Computed values

| crystal | space group | case | theory | result |
|---|---|---|---|---|
| famatinite (Cu<sub>3</sub>SbS<sub>4</sub>) | - | (102) slab | r²SCAN | r²SCAN ΔE<sub>ads</sub>(O) 1.95 eV; r2SCAN-calculated adsorption energy E<sub>ads</sub> for OH 0.56 eV; r²SCAN adsorption energy difference ΔE_O − ΔE_OH 1.39 eV |
| Ca<sub>2</sub>Al<sub>3</sub>Ge | Cm | (20-1) slab, slab: large | r²SCAN | r²SCAN ΔE<sub>ads</sub>(O) -2.181 eV |
| TaCo3Ga2 | P-3m1 | (0001) surface | r²SCAN | r²SCAN ΔE<sub>ads</sub>(O) 0.034 eV |